We ran r2SCAN meta-GGA on LiRuF6 in R-3 and found that its ρ is 3.74 g/cm^3, its energy relative to the most stable decomposition products is -103 meV atom⁻¹ and its E_coh is 3.98 eV atom⁻¹. When InTl2Br3 in Cmcm, No. 63 is calculated with r²SCAN+rVV10, the ρ is 6.53 g/cm^3, the energy relative to the most stable decomposition products is 13 meV atom⁻¹ and the E_coh is 2.84 eV atom⁻¹. We ran DFT (PBEsol) on FeCr2S4 (iron chromium sulfide) in Fd-3m, No. 227 and found that its ρ is 4.20 g/cm^3 and its Fermi-level density of states is 0.50 per eV per atom. In experiments on it, the density is 3.81 g/cm³ (daubreelite, spinel). When TiCs2Se3 in Cmcm, No. 63 is calculated with DFT (PBE), the ρ is 4.21 g/cm^3 and the E_coh is 3.72 eV atom⁻¹. When Cs3CuO3 in P63/m is calculated with r2SCAN meta-GGA, the ρ is 4.59 g/cm^3, the energy relative to the most stable decomposition products is 19 meV atom⁻¹ and the E_coh is 3.21 eV atom⁻¹. We ran r²SCAN+U+rVV10 on TcMnO3 in R3c, No. 161 and found that its ρ is 6.08 g/cm^3 and its energy relative to the most stable decomposition products is -1 meV atom⁻¹. We ran r2SCAN meta-GGA on LaCrGe3 in P63/mmc and found that its ρ is 6.85 g/cm^3, its energy relative to the most stable decomposition products is 3 meV atom⁻¹, its E_coh is 4.31 eV atom⁻¹ and its Fermi-level density of states is 0.27 per eV per atom. When YNiMn2O6 in Immm is calculated with r²SCAN+U, the ρ is 5.75 g/cm^3 and the Fermi-level density of states is 0.13 per eV per atom.